In the lab, TiO2 (TiO2 (B), C2/m) shows a band gap of 3.0 eV (n-type). With GGA-PBE, we obtain for titanium dioxide(B) [C2/m, no. 12] (+1% uniaxial strain along [010]) a computed band gap of 2.68 eV.

With GGA-PBEsol, we obtain for hexagonal CLi4SSr [P-6m2, no. 187] a computed band gap of 0.21 eV.

With MS2, we obtain for tetragonal Br6CaCs2Sn [P4/mmm, no. 123] (at 1 GPa) a computed band gap of 1.23 eV.

Calculations on orthorhombic dicalcium ruthenate [Cmce, no. 64] with HSEsol yield a computed band gap of 0.00 eV.

Experiment gives unstrained SiC (4H, P63mc) a band gap of 3.26 eV (indirect). With GW (G₀W₀@PBE), we obtain for 4H-silicon carbide (+1.6% biaxial strain in the (0001) plane) a computed band gap of 2.99 eV.

Calculations on orthorhombic GeH6Zn [Imma, no. 74] with GGA-PBE (remark: doubtful: the gap is so narrow that the bands may be crossed or inverted) yield a computed band gap of 0.09 eV.

With HSE06@PBE, we obtain for monoclinic sodium silicide [C2/c, no. 15] (+2.4% biaxial strain in the (001) plane, other dimensions held) a computed band gap of 1.61 eV.

With HSEsol, we obtain for trigonal BiGe2S5V [P3m1, no. 156] a computed band gap of 1.01 eV.

Calculations on trigonal As3Bi3Ga5In [P3m1, no. 156] with r²SCANh yield a computed band gap of 0.27 eV.

With PBEsol0, we obtain for monoclinic AsCl4Cu [C2/m, no. 12] (on the lattice of CuSbCl4) a computed band gap of 2.16 eV.

Calculations on hexagonal Al2O5Zn2 [P6_3/mmc, no. 194] (-3% biaxial strain in the (10-10) plane) with HSE06@PBE yield a computed band gap of 4.20 eV.

With GGA-PBEsol, we obtain for monoclinic PtS2SnTe2 [P2/m, no. 10] (-0.75% biaxial strain in the (001) plane) a computed band gap of 0.00 eV.

With GGA-PBE, we obtain for Ba3Pb3P4S16 [C2/m] (on the lattice of Ba3Pb3V4S16) a computed band gap of 1.23 eV.

With GW (G₀W₀@LDA), we obtain for monoclinic HfSSe [P2/m, no. 10] (+1% uniaxial strain along [001], other dimensions held) a computed band gap of 0.97 eV.

Calculations on monoclinic Au3S2Tl [C2/m, no. 12] with r²SCAN+rVV10 yield a computed band gap of 0.85 eV.

Calculations on monoclinic ordered WSe0.25Te1.75 [Pm, no. 6] with rev-vdW-DF2 yield a computed band gap of 0.78 eV.

Calculations on an atomically thin sheet of ordered W0.5Mo0.5Te2 (-1.2% biaxial strain in its plane) with HSE03 yield a computed band gap of 1.50 eV.

Calculations on rhombohedral In6O [R-3m, no. 166] with GGA-PBEsol yield a computed band gap of 0.00 eV.

Calculations on an atomically thin sheet of ordered W0.5Mo0.5S2 with GFN1-xTB (tight binding) yield a computed band gap of 1.69 eV.

Calculations on monoclinic ordered Sn0.5Si0.5O2 [C2, no. 5] with GGA-PBEsol yield a computed band gap of 2.54 eV.

Calculations on tetragonal In2MgO6Si [I4/m, no. 87] with GGA-PBEsol yield a computed band gap of 0.94 eV.

Calculations on LaCoCuSi2 [I-4m2] with GGA-PBEsol yield a computed band gap of 0.00 eV.

Calculations on cubic ordered Ba0.5Sr0.5Hf0.5Zr0.5O3 [F-43m, no. 216] (on the lattice of BaSrHfTiO6) with GGA-PBE yield a computed band gap of 3.62 eV.

Calculations on trigonal AsMnPW [P3m1, no. 156] with GGA-PBEsol (remark: not the ground state) yield a computed band gap of 0.00 eV.